1. Si–N bond rupture upon HF attack on the silicon nitride model compound SiF3-N(SiH3)2 in aqueous media, 4 additional explicit H₂O, etchant at 1 mol L⁻¹, associative reaction path: ωB97M-V/SMD//B3LYP-D4 (remark: this method missed its lab check) Gibbs energy of the fourth transition state relative to the separated reactants (Si-N breaks, 25 °C) -18.7 kJ/mol, Gibbs energy of the product complex relative to the separated reactants (25 °C) -29.2 kJ/mol
2. bare α-quartz SiO2(0001), closed by siloxane bridges, reaction Sn(NMe2)4 → Sn(NMe2)3* + NMe2* (dissociative adsorption), 1.44 nm² cell: r²SCAN+rVV10 zero-point correction to the activation barrier (from the adsorbed state) 0.02 eV, zero-point correction to the transition-state energy (relative to the separated reactants) 0.03 eV, zero-point correction to the adsorption energy before reaction 0.01 eV